- MgCd<sub>3</sub>Zn<sub>2</sub>Se<sub>6</sub> (Cm, #8), (001) in-plane biaxial strain of -1.5%, no out-of-plane cell relaxation: PBEsol electron band mass 0.10 m₀
- AlB2-type CrB2 (P6/mmm), +1.5% biaxial strain in the (0001) plane: LDA magnetic moment 0.00 μB/atom
- LaLuAl<sub>2</sub>O<sub>6</sub> (P4/mmm, #123): HSE06 (remark: doubtful) harmonic average of the effective mass of holes over crystal directions 0.814 m₀
- niobium digermanide (I4/mmm, #139), (001) in-plane biaxial strain of -1.5%: HISS mean atomic volume 15.5 Å³ per atom